Calculated properties

| formula | space group | system | theory | remark | result |
|---|---|---|---|---|---|
| defect chalcopyrite zinc indium telluride | - | pressurized to 1.5 GPa | r2SCAN | - | orientationally averaged effective hole mass (harmonic average) 0.234 m₀ |
| Li2TaSbO6 | R3 | -1.2% biaxial strain in the (11-20) plane | RPBE | doubtful | orientationally averaged effective hole mass (harmonic average) 2.063 m₀ |
| YInGa2O6 | P-3m1 | - | SCAN | - | orientationally averaged effective hole mass (harmonic average) 2.027 m₀ |
| Y2TaNbO8 | C2 | -2.25% (100) biaxial strain, out-of-plane dimension fixed | LDA | doubtful | orientationally averaged effective hole mass (harmonic average) 2.071 m₀ |
| Li4Ti2SiGeO10 | P-4m2 | +1.2% biaxial strain in the (001) plane | PBEsol | - | orientationally averaged effective hole mass (harmonic average) 1.481 m₀; elastic strain energy 1.551 meV per atom; mean in-plane stress σ_∥ (positive = tensile) 2.090 GPa |
| LaYAl2S6 | R32 | - | vdW-DF-cx | - | orientationally averaged effective hole mass (harmonic average) 0.444 m₀ |
| MgZnO2 | P-4m2 | under biaxial strain of -2.4% in the (110) plane | WC | - | orientationally averaged effective hole mass (harmonic average) 0.755 m₀ |
| MoWO6 | P4mm | - | PBE | doubtful: the gap is so narrow that the bands may be inverted | orientationally averaged effective hole mass (harmonic average) 1.665 m₀ |
| Pb2PTaO6 | Amm2 | - | PBEsol | - | orientationally averaged effective hole mass (harmonic average) 0.870 m₀ |
| W2Se3S | - | freestanding sheet, in-plane strain: +1%, biaxial | PW91 | - | orientationally averaged effective hole mass (harmonic average) 0.424 m₀ |
| lanthanum yttrium oxide | C2/m | under biaxial strain of -2% in the (001) plane | PW91 | - | orientationally averaged effective hole mass (harmonic average) 1.868 m₀ |
| ScInN2 | P3m1 | - | LDA | doubtful | orientationally averaged effective hole mass (harmonic average) 0.602 m₀ |
| B4 magnesia | - | [1-100]–[0001] shear strain: +1.8% | r2SCAN+D4 | - | orientationally averaged effective hole mass (harmonic average) 1.086 m₀; elastic strain energy 0.777 meV per atom; shearing stress (τ) 1.187 GPa |
| Ga2TeSe | P3m1 | -0.8% uniaxial strain along [11-20] | PBE+D3(BJ) | doubtful: the gap is so narrow that the bands may be inverted | orientationally averaged effective hole mass (harmonic average) 0.106 m₀ |
| W2MoO9 | Cmmm | -1.2% [010] uniaxial strain | PBEsol | doubtful: the gap is so narrow that the bands may be inverted | orientationally averaged effective hole mass (harmonic average) 1.865 m₀ |
| Pb3Zr2TiO9 | Amm2 | pressurized to 2 GPa | PBE | - | orientationally averaged effective hole mass (harmonic average) 0.577 m₀ |
| CsBaClBr2 | P4/mmm | - | LAK | doubtful | orientationally averaged effective hole mass (harmonic average) 2.277 m₀ |
| AuP2SbSe6 | C2 | - | PBE+D3(BJ) | doubtful | orientationally averaged effective hole mass (harmonic average) 0.665 m₀ |
| Li2ZrTeO6 | R3 | under biaxial strain of -0.8% in the (0001) plane | r2SCAN+D3(BJ)-ATM+SOC | doubtful | orientationally averaged effective hole mass (harmonic average) 2.645 m₀ |
| In3AlAs4 | Pmm2 | lattice fixed to that of In3AlP4 | PBE | - | orientationally averaged effective hole mass (harmonic average) 0.105 m₀ |
| Y2CH2 | I-4m2 | - | mBJ | - | orientationally averaged effective hole mass (harmonic average) 0.498 m₀ |
| MgSnGe2O7 | C2 | - | PBEsol | doubtful | orientationally averaged effective hole mass (harmonic average) 2.745 m₀ |
| BrF3 | Cmc21 | +1% uniaxial strain along [001] | r2SCAN | - | orientationally averaged effective hole mass (harmonic average) 1.825 m₀ |
| SnGeS3Se | P1 | +3% biaxial strain in the (001) plane | LDA | doubtful | orientationally averaged effective hole mass (harmonic average) 0.707 m₀ |